Calculated properties

Heusler Cu2HfAl [Fm-3m]
functional: the Boltzmann equation for a metal (on r2SCAN's electron-phonon coupling, with PBEsol's spin-orbit correction)
mean free path of electrons at 300 K in r2SCAN, with any correction for spin-orbit coupling: 9.1 nm
phonon-limited resistivity at 300 K in r2SCAN, with any correction for spin-orbit coupling: 13.12 μΩ cm
resistivity at 300 K of a square wire 8 nm wide in r2SCAN, with any correction for spin-orbit coupling: 22.7 μΩ cm
Drude lifetime of the electrons at 300 K: 11.05 fs
ratio of the highest to the lowest resistivity by direction in r2SCAN, with any correction for spin-orbit coupling: 1.00
phonon-limited resistivity at 300 K along the best direction in r2SCAN, with any correction for spin-orbit coupling: 13.12 μΩ cm

Ni3Ti-type Pt3Hf
functional: the Boltzmann equation for a metal (on r2SCAN's electron-phonon coupling, with PBEsol's spin-orbit correction)
mean free path of electrons at 300 K in r2SCAN, with any correction for spin-orbit coupling: 53.8 nm
phonon-limited resistivity at 300 K in r2SCAN, with any correction for spin-orbit coupling: 21.57 μΩ cm
resistivity at 300 K of a square wire 8 nm wide in r2SCAN, with any correction for spin-orbit coupling: 63.5 μΩ cm
Drude lifetime of the electrons at 300 K in r2SCAN, with any correction for spin-orbit coupling: 78.5 fs
ratio of the highest to the lowest resistivity by direction: 1.69
phonon-limited resistivity at 300 K along the best direction: 15.72 μΩ cm

InZr3N2 [P63/mmc]
functional: phonons alone in r2SCAN, at 300 K
mean free path of electrons at 300 K in r2SCAN, with any correction for spin-orbit coupling: 2.9 nm
phonon-limited resistivity at 300 K in r2SCAN, with any correction for spin-orbit coupling: 89.78 μΩ cm

ScIn2 [Cmmm]
functional: phonons alone in r2SCAN, at 300 K
mean free path of electrons at 300 K in r2SCAN, with any correction for spin-orbit coupling: 10.2 nm
phonon-limited resistivity at 300 K in r2SCAN, with any correction for spin-orbit coupling: 18.86 μΩ cm